Calculated properties

vdW-DF-C09 predicts that orthorhombic FeCoB2 (Pmc2_1) ((001) biaxial strain, ε = -1.2%) has a D(E) averaged from about 0.2 eV below to about 0.2 eV above E_F of 0.569 states/eV per atom, a spin polarization near E_F of -59.63 % and a largest on-site spin moment of 1.000 μ_B. PBE predicts that rhombohedral MoCoSi4 (R-3m) has a D(E) averaged from about 0.2 eV below to about 0.2 eV above E_F of 0.423 states/eV per atom.